First-principles data

## Li4Ge4As3P (R3m)
LDA results
remark: doubtful: it includes the strain energy of another functional's geometry
enthalpy of formation: -0.30 eV/atom

## ZrGe (P63/mmc)
PBEsol results
volume per atom: 20.8 Å³ per atom

## SnSi2 (P3m1), under biaxial strain of +3.6% in the (0001) plane
SevenNet-0 (machine-learned potential) results
volume per atom: 25.9 Å³ per atom

## RbGaAsH (P3m1)
WC results
enthalpy of formation: -0.36 eV/atom

## W2Ti2Ge3Si5 (P4mm)
SevenNet-l3i5 (machine-learned potential) results
compression modulus: 174 GPa

## InGaAl2Sb4 (P3m1)
PET-MAD-S 1.6 (machine-learned potential) results
enthalpy of formation: -0.23 eV/atom

## ScInN2 (R-3m), under biaxial strain of +1.6% in the (0001) plane
r2SCAN results
energy difference ΔE with respect to the unstrained lattice: 8.191 meV per atom
average of the two in-plane principal stresses (tension taken as positive): 6.902 GPa

## GaAlNAs (P2221)
PET-OMat-S (machine-learned potential) results
compression modulus: 95 GPa

## MoSeTe (P-3m1)
HSE06 results
near-Fermi-level density of states (DOS, window half-width ≈ 0.2 eV): 0.311 states/eV per atom

## Ag5Al3 (Cmmm)
r2SCAN results
volume per atom: 16.3 Å³ per atom

## wurtzite InP, under biaxial strain of -1.6% in the (11-20) plane
Vashishta (force field) results
energy difference ΔE with respect to the unstrained lattice: 4.569 meV per atom
average of the two in-plane principal stresses (tension taken as positive): -1.676 GPa

## SrCu2O2 (I41/amd), +1% biaxial strain in the (001) plane
r2SCAN results
calculated lowest direct band-gap energy E_dir: 2.177 eV
expt.: unstrained SrCu2O2 (tetragonal, I41/amd): optical gap = 3.3 eV (direct, approximate)